Computed values

formula; symmetry; system; functional; remark; result; experiment
Hf₂VS₆; R-3; external pressure of 1 GPa; vdW-DF2; -; "spin polarization around the Fermi energy 95.07 %; highest spin magnetic moment among all atomic sites 1.208 μB"; -
Ta3MnFe2; P4/mmm; -; optB88-vdW; -; spin polarization around the Fermi energy 57.86 %; -
CoAg3Al3; R3m; -; r²SCAN; doubtful; spin polarization around the Fermi energy -16.50 %; -
Mo₃Co₃Ru₂; Pmm2; -; GGA-PBEsol; -; "spin polarization around the Fermi energy -8.95 %; highest spin magnetic moment among all atomic sites 1.148 μB"; -
Sr3Cr2N8; R-3m; -; r²SCAN; -; "spin polarization around the Fermi energy -92.49 %; highest spin magnetic moment among all atomic sites 0.852 μB"; -
NbCoNiAl; P-43m; -; GGA-PBEsol; -; "spin polarization around the Fermi energy -20.58 %; highest spin magnetic moment among all atomic sites 1.157 μB; energy relative to the ordered F-43m structure -13.70 meV per atom"; -
MnPd₂Co₃; C2/m; -; GGA-PBEsol; -; "spin polarization around the Fermi energy -52.10 %; isotropic shear modulus μ (Hill approximation) 74.31 GPa; Young's modulus (Voigt–Reuss–Hill average) 196.9 GPa; highest spin magnetic moment among all atomic sites 3.118 μB; VRH Poisson's ratio 0.325; polycrystalline longitudinal sound velocity 5.359 km s⁻¹"; -
RbReF₆; Fm-3m; -; SCAN+rVV10; -; "spin polarization around the Fermi energy 100 %; highest spin magnetic moment among all atomic sites 1.624 μB"; -
CoAu₇; Fm-3m; -; GGA-PBEsol; not the ground state; "spin polarization around the Fermi energy -57.40 %; highest spin magnetic moment among all atomic sites 1.818 μB"; -
ErZrBi; P4/nmm; -; LDA (VWN); -; "spin polarization around the Fermi energy -88.82 %; highest spin magnetic moment among all atomic sites 2.344 μB"; -
Co₅In₂Ni; R3m; -; GGA-PBEsol; -; "spin polarization around the Fermi energy -63.52 %; highest spin magnetic moment among all atomic sites 1.858 μB"; -
Ru₄FeGa₅; P4/mmm; -; r²SCAN; doubtful; spin polarization around the Fermi energy -21.88 %; -
RbCuAlF₆; P312; -; r²SCAN; -; "spin polarization around the Fermi energy -100 %; highest spin magnetic moment among all atomic sites 0.776 μB"; -
BaMoWO₆; P-31m; -; r²SCAN; doubtful: a missing or small moment may come from starting with too little spin, or none; spin polarization around the Fermi energy 37.41 %; -
Sc4FeCo3; P4/mmm; -; rMS-RPBEl; -; "spin polarization around the Fermi energy 18.18 %; highest spin magnetic moment among all atomic sites 0.829 μB"; -
V2MoO6; P-31m; on the lattice of Ta2MoO6; vdW-DF2; -; "spin polarization around the Fermi energy 99.78 %; highest spin magnetic moment among all atomic sites 1.446 μB"; -
Zr₂TaMn₃; P4/mmm; ε = +1.6% along [001], all other strain components zero; r²SCAN; doubtful; spin polarization around the Fermi energy -35.71 %; -
FeNb₂TeS₅; Cm; -; DFT-LDA; doubtful; spin polarization around the Fermi energy -66.45 %; -
V₃Si₅C₈; P3m1; -; GGA-PBEsol; doubtful: the cells may be in different spin or electronic states, so their differences needn't come from the stated change; spin polarization around the Fermi energy 2.00 %; -
Sr₂HfNiO₆; P4/mmm; (110) in-plane biaxial strain of -2.25%, no out-of-plane cell relaxation; DFT-LDA; -; "spin polarization around the Fermi energy -7.58 %; highest spin magnetic moment among all atomic sites 0.052 μB"; -
Fe₂Co₉Cu; P4/mmm; -; GGA-PBEsol; -; "spin polarization around the Fermi energy -61.89 %; highest spin magnetic moment among all atomic sites 2.519 μB"; -
KReF₆; Fm-3m; +2% [110] uniaxial strain; GGA-PBEsol; -; "spin polarization around the Fermi energy 100 %; highest spin magnetic moment among all atomic sites 1.523 μB; E_strained − E_unstrained 0.047 meV per atom; σ_uniaxial (tensile > 0) 0.094 GPa"; -
Mn₄AgC₂As; P-6m2; -; BEEF-vdW; -; "spin polarization around the Fermi energy -38.88 %; highest spin magnetic moment among all atomic sites 2.437 μB"; -
DyAgCu₄; F-43m; biaxially strained by +2% in the (111) plane; OFR2; -; "spin polarization around the Fermi energy -59.58 %; highest spin magnetic moment among all atomic sites 4.555 μB"; -
Mn₃Se₄; Fd-3m; -; GGA-PBEsol; not the ground state; "spin polarization around the Fermi energy -53.88 %; isotropic shear modulus μ (Hill approximation) 22.33 GPa; Young's modulus (Voigt–Reuss–Hill average) 59.79 GPa; c11 91.12 GPa; c12 47.11 GPa; c44 22.55 GPa"; -
Hf₂Mn₃Fe; R-3m; biaxially strained by +2.25% in the (10-10) plane; GGA-PBEsol; -; "spin polarization around the Fermi energy 4.97 %; highest spin magnetic moment among all atomic sites 1.539 μB; direction-averaged in-plane stress σ_ip (positive for tension) 6.185 GPa"; -
ScCr₂Si₂; I4/mmm; -; GGA-PBEsol; "not the ground state; doubtful"; spin polarization around the Fermi energy 41.41 %; -
LaCeCu₂Ge₂; P-6m2; fixed LaCeCu₂Si₂ cell; GGA-PBEsol; -; "spin polarization around the Fermi energy 36.34 %; highest spin magnetic moment among all atomic sites 0.450 μB"; -
L21 Co₂MnGa; -; -; SOGGA; -; "spin polarization around the Fermi energy 52.91 %; highest spin magnetic moment among all atomic sites 2.698 μB"; ordered moment = 3 μB (L21, for Mn)
Fe3Pt2Pd5; P4/mmm; -; GGA-PBEsol; -; "spin polarization around the Fermi energy -32.36 %; highest spin magnetic moment among all atomic sites 3.006 μB; M_orb for the most magnetic atomic species 0.066 μB"; -
CsIrF₆; R-3m; -; SCAN; -; "spin polarization around the Fermi energy -100 %; highest spin magnetic moment among all atomic sites 1.281 μB"; -
TaNi7; Fm-3m; -3% uniaxial strain along [110]; GGA-PBEsol; doubtful; "spin polarization around the Fermi energy -15.15 %; highest spin magnetic moment among all atomic sites 0.205 μB"; -